Calculated properties

Q: What does HISS give for the SrYAgSTe2(010) surface (space group No. 63) (film thickness 7.1 Å)?
A: The electron affinity is 2.43 eV.

Q: What does rev-vdW-DF2 give for the Mg2ZnTe3(010) surface (space group No. 9) (film thickness 13.4 Å)?
A: The electron affinity is 3.74 eV.

Task: estimate the LDA result for the Cd2STe(010) surface (space group No. 26) (film thickness 7.5 Å).
Answer: electron affinity 4.48 eV

Task: estimate the r²SCAN result for the Cd2ZnSSe2(11-20) surface (space group No. 156) (film thickness 6.2 Å).
Answer: electron affinity 3.87 eV

Task: estimate the PBEsol result for the (100) surface of InSbSe3 (space group Pnma) (5.0 Å film).
Answer: electron affinity 4.85 eV

Q: What does BEEF-vdW give for a sheet of PbSnS2 (space group No. 14) (thickness of 3 layers)?
A: The electron affinity is 3.29 eV.

Q: What does PBEsol give for the In2Ga2BAs5(010) surface (space group No. 8) (film thickness 4.0 Å)?
A: The electron affinity is 3.84 eV.

Q: What does r²SCAN give for the (100) surface of AgTaO3 (space group P4/mbm) (5.5 Å film)?
A: The electron affinity is 3.49 eV.

Task: estimate the HSEsol result for In substituting for Pb in a sheet of CaPb2O2Cl2 (1 in 10) (remark: doubtful).
Answer: electron affinity 3.86 eV

Q: What does HSE06 give for the BeAg2SnS4(100) surface (space group No. 82) (film thickness 5.6 Å)?
A: The electron affinity is 3.28 eV.

Task: estimate the HSE03 result for the RbK2I3(11-20) surface (space group No. 164) (film thickness 12.6 Å).
Answer: electron affinity 1.67 eV

Q: What does HSE06 give for the LaMoO4(010) surface (space group No. 15) (film thickness 11.4 Å)?
A: The electron affinity is 2.91 eV.

Q: What does SCAN+rVV10 give for the (100) surface of ScAsS (space group P4/nmm) (7.3 Å film)?
A: The electron affinity is 4.44 eV.

Q: What does revTPSS give for the (010) surface of PbSO3 (space group P21/m) (5.3 Å film)?
A: The electron affinity is 2.61 eV.

Task: estimate the vdW-DF3-opt1 result for a sheet of Sc2CF2 (space group No. 164) (thickness of 2 layers).
Answer: electron affinity 4.16 eV

Q: What does PBEsol give for the SrCu2Sn(11-20) surface (space group No. 166) (film thickness 4.4 Å)?
A: The electron affinity is 3.25 eV.